* short-circuited RhAl(001)/Al0.67Sc0.33N(0001)/RhAl(001) capacitor with a wurtzite film and Rh-terminated electrodes, 8 cation planes thick, ordered alloy with zigzag chains of the rarer cation, CsCl-type RhAl strained to fit the film, abrupt single-domain model, polarized from bottom to top, with one N moved from the film's outermost layer into the electrode at the top interface, one per 83 Å², neutral cell: RPBE on r²SCAN+rVV10 geometries (remark: not checked against measurements; the electrode is strained by up to 5.3%) energy to move that N into the electrode 3.52 eV